Computed values

| compound | symmetry | theory | result |
|---|---|---|---|
| Tl2NiSnO6 | C2, #5 | r2SCAN+U | distance between the nearest nickel and oxygen atoms 2.02 Å; distance between the nearest tin and oxygen atoms 2.05 Å; distance between the nearest thallium and oxygen atoms 2.11 Å |
| Rb3KNa2Br6 | C2/m, #12 | r2SCAN+rVV10 | distance between the nearest sodium and bromine atoms 3.01 Å; distance between the nearest potassium and bromine atoms 3.20 Å; distance between the nearest rubidium and bromine atoms 3.31 Å |
| CrCoIr2 | Pmm2, #25 | r2SCAN | distance between the nearest cobalt and iridium atoms 2.59 Å; distance between the nearest chromium and iridium atoms 2.59 Å |
| Na4LiCoF8 | Cmmm | r2SCAN+U | distance between the nearest cobalt and fluorine atoms 1.91 Å; distance between the nearest lithium and fluorine atoms 1.92 Å; distance between the nearest sodium and fluorine atoms 2.25 Å |
| FeCo3 | P4/mmm | r2SCAN | distance between nearest cobalt atoms 2.46 Å; distance between nearest iron atoms 2.47 Å |
| HgInGaCl4 | C2/m | r2SCAN+rVV10 | distance between the nearest gallium and chlorine atoms 2.17 Å; distance between the nearest indium and chlorine atoms 2.96 Å; distance between the nearest mercury and indium atoms 3.21 Å |
| Bi2MnPdO6 | R3 | r2SCAN+U | distance between the nearest palladium and oxygen atoms 2.03 Å; distance between the nearest manganese and oxygen atoms 2.04 Å; distance between the nearest bismuth and oxygen atoms 2.31 Å |
| Gd3CdAlS7 | P6_3, #173 | r2SCAN | distance between the nearest aluminum and sulfur atoms 2.25 Å; distance between the nearest cadmium and sulfur atoms 2.62 Å; distance between the nearest gadolinium and sulfur atoms 2.78 Å |
| C10H13Cl2N3O4 | P-1, #2 | r2SCAN+rVV10 | distance between the nearest hydrogen and oxygen atoms 0.97 Å; distance between the nearest hydrogen and nitrogen atoms 1.02 Å; distance between the nearest carbon and hydrogen atoms 1.08 Å; distance between the nearest carbon and oxygen atoms 1.26 Å; distance between the nearest carbon and nitrogen atoms 1.32 Å; distance between nearest carbon atoms 1.38 Å |
| Ca4MgAg | F-43m, #216 | r2SCAN | distance between the nearest calcium and silver atoms 3.07 Å; distance between nearest magnesium atoms 3.23 Å; distance between the nearest calcium and magnesium atoms 3.61 Å |
| Cs2PoBr6 | Fm-3m, #225 | r2SCAN+rVV10 | distance between the nearest polonium and bromine atoms 2.77 Å; distance between the nearest cesium and bromine atoms 3.87 Å |
| Pb2Cu3O2(NO3)2(SeO3)2 | Cmc2_1, #36 | r2SCAN+U+rVV10 | distance between the nearest nitrogen and oxygen atoms 1.25 Å; distance between the nearest selenium and oxygen atoms 1.70 Å; distance between the nearest copper and oxygen atoms 1.91 Å; distance between the nearest lead and oxygen atoms 2.38 Å |
| Hf2TiS6 | C2/m, #12 | r2SCAN+rVV10 | distance between the nearest titanium and sulfur atoms 2.43 Å; distance between the nearest hafnium and sulfur atoms 2.51 Å |
| TiNb5Mn6 | Immm, #71 | r2SCAN | distance between the nearest niobium and manganese atoms 2.60 Å; distance between the nearest titanium and manganese atoms 2.63 Å |
| Cu2AuSiSe4 | I-42m | r2SCAN | distance between the nearest silicon and selenium atoms 2.30 Å; distance between the nearest copper and selenium atoms 2.40 Å; distance between the nearest gold and selenium atoms 2.59 Å |
| Ca2FeNb2O8 | C2/c, #15 | r2SCAN+U | distance between the nearest niobium and oxygen atoms 1.86 Å; distance between the nearest iron and oxygen atoms 2.04 Å; distance between the nearest calcium and oxygen atoms 2.22 Å |
| Sr11Os4O24 | I4_1/a, #88 | r2SCAN | distance between the nearest osmium and oxygen atoms 1.85 Å; distance between the nearest strontium and oxygen atoms 2.37 Å |
| rock salt PaP | - | r2SCAN | distance between the nearest protactinium and phosphorus atoms 2.81 Å |
| Na4Ce3SnS8 | R-3m, #166 | r2SCAN | distance between the nearest cerium and sulfur atoms 2.81 Å; distance between the nearest tin and sulfur atoms 2.88 Å; distance between the nearest sodium and sulfur atoms 2.92 Å |
| C13H12F2N2O4 | Pc, #7 | r2SCAN+rVV10 | distance between nearest carbon atoms 1.38 Å |
| Ba3Ga4Sn7 | C2/m, #12 | r2SCAN | distance between the nearest gallium and tin atoms 2.78 Å; distance between the nearest barium and gallium atoms 3.42 Å |
| YSc2Ni2 | P4/mbm | r2SCAN | distance between nearest nickel atoms 2.53 Å; distance between the nearest scandium and nickel atoms 2.75 Å; distance between the nearest yttrium and nickel atoms 2.84 Å |
| LiCuPa2Se6 | P1 | r2SCAN+rVV10 | distance between the nearest copper and selenium atoms 2.34 Å; distance between the nearest lithium and selenium atoms 2.60 Å; distance between the nearest protactinium and selenium atoms 2.73 Å |
| Ba3Zn2Sn4 | C2/m, #12 | r2SCAN | distance between the nearest zinc and tin atoms 2.64 Å; distance between the nearest barium and tin atoms 3.60 Å; distance between the nearest barium and zinc atoms 3.62 Å |